| Crystal | System | Method | Remark | Thermochemical threshold at 0 K [eV] |
|---|---|---|---|---|
| the gas-phase dissociative electron attachment e⁻ + HSCH2CH2SH → HSCHCH2SH + H⁻ | parent molecule: 1,2-ethanedithiol | B2GP-PLYP-D3(BJ)//ωB97X-D3(BJ) | not checked against measurements | 3.34 |
| the gas-phase ion-pair formation e⁻ + SbH2(SMe) → SbH2⁺ + SMe⁻ + e⁻ | - | r2SCAN-D4//ωB97X-D3(BJ) | not checked against measurements | 9.45 |
| the gas-phase dissociative electron attachment e⁻ + Ti(NH2)(NMe2)2 → Ti(NMe2)2 + NH2⁻ | - | ωB97M-V//ωB97X-D3(BJ) | not checked against measurements | 3.46 |
| gas-phase dissociative electron attachment e⁻ + InH(OMe)2 → InH(OMe) + OCH3⁻ | - | B2GP-PLYP-D3(BJ)//ωB97X-D3(BJ) | not checked against measurements | 1.64 |
| CoF2⁻ + NH2⁺ ion-pair channel of gas-phase CoF2(NH2) under electron impact | - | CCSD(T)//ωB97X-D3(BJ) | not checked against measurements; spin-contaminated | 10.95 |
| reaction PHCl(g) + e⁻ → PH(g) + Cl⁻(g) | - | ωB97M-V//ωB97X-D3(BJ) | not checked against measurements | -0.18 |
| gas-phase dissociative electron attachment e⁻ + AlCl(OEt) → AlCl⁻ + OEt | - | r2SCAN-D4//ωB97X-D3(BJ) | not checked against measurements; a structure keeps a stray imaginary mode | 2.58 |
| the gas-phase ion-pair formation e⁻ + GeH3(iPr) → GeH3⁻ + iPr⁺ + e⁻ | - | CCSD(T)//ωB97X-D3(BJ) | not checked against measurements | 8.88 |
| gas-phase dissociative ionization e⁻ + ZrMeCl2 → ZrMeCl + Cl⁺ + 2 e⁻ | - | ωB97M-V//ωB97X-D3(BJ) | not checked against measurements; a ground state's spin is unsure | 18.39 |
| gas-phase ion-pair formation e⁻ + SiH3Et → SiH2Et⁺ + H⁻ + e⁻ | - | B2GP-PLYP-D3(BJ)//ωB97X-D3(BJ) | not checked against measurements | 10.40 |
| electron-induced cleavage of a free ScH2(NH2) molecule into neutral ScH2, the NH2⁺ fragment ion and 2 outgoing electrons | - | PBE0-D3(BJ)//ωB97X-D3(BJ) | not checked against measurements | 15.35 |
| IrH⁺ + PF3⁻ channel in the electron-impact ion-pair dissociation of gas-phase IrH(PF3) | - | ωB97M-V//ωB97X-D3(BJ) | not checked against measurements; unsure, as CCSD(T) disagrees; includes a large, rough spin-orbit shift | 11.20 |
| gas-phase ion-pair formation e⁻ + SiMe2(OtBu) → SiMe2⁻ + OtBu⁺ (rearranged) + e⁻ | - | ωB97M-V//ωB97X-D3(BJ) | not checked against measurements | 9.17 |
| the gas-phase dissociative electron attachment e⁻ + CoHF2 → CoHF⁻ + F | - | PBE0-D3(BJ)//ωB97X-D3(BJ) | not checked against measurements | 2.03 |
| F⁺ fragment ion production via e⁻ + IrO2F2 → IrO2F + F⁺ + 2e⁻ in the gas phase | - | PBE0-D3(BJ)//ωB97X-D3(BJ) | not checked against measurements | 19.63 |
| gas-phase dissociative ionization e⁻ + CF3CF=CHF → CF3CFCF⁺ (rearranged) + H + 2 e⁻ | parent molecule: (Z)-1,2,3,3,3-pentafluoropropene | PBE0-D3(BJ)//ωB97X-D3(BJ) | - | 12.09 |